DFT results

Calculations on the (1 1 0) surface of AgHS (Ama2) (thickness t = 6.5 Å) with DFT-LDA yield an electron affinity of 3.34 eV. With AM05, we obtain for a neutral Cl vacancy (site 1 of 2) in LiAgPb2Cl6 (R3) (40-atom cell, from the pure elements) (remark: doubtful: it includes the strain energy of another functional's geometry) a formation energy E_f of 3.20 eV. Calculations on the hafnium vanadium nitride Hf₂VN₂ (C2/m) with DFT (r2SCAN) yield an average distance between V and its 3 nearest neighbours of 2.005 Å. Calculations on the (11-20) surface of Al₃GaBAs₅ (R3m) (thickness t = 7.8 Å) with hybrid DFT (HSE06) yield an electron affinity of 4.05 eV. Calculations on intermetallic SrAuZn₃ (I4mm) with hybrid DFT (HSE06) yield a calculated band gap Eg of 0.00 eV. Calculations on Pt₃TeSe₄S (Cm) with HSE06+D3(BJ) (remark: doubtful: it includes the strain energy of another functional's geometry) yield an enthalpy of mixing ΔH_mix from the Cm end members Pt₃TeS₅ and Pt₃TeSe₅ of 6.788 meV/atom. Calculations on the (110) surface of Nb5Pt4Cu (P4/mmm) (7.9 Å film) with SG4 (remark: doubtful: it includes the strain energy of another functional's geometry) yield a surface energy per unit area of 2.68 J/m². Calculations on a neutral magnesium vacancy defect (next to 2 Bi and 10 Mg) in intermetallic Mg₈Bi (I4/mmm) (supercell of 72 atoms) with DFT (r2SCAN) yield a mean outward relaxation of the nearest neighbours around the defect of -0.024 Å and a maximum host-atom displacement Δr_max of 0.081 Å.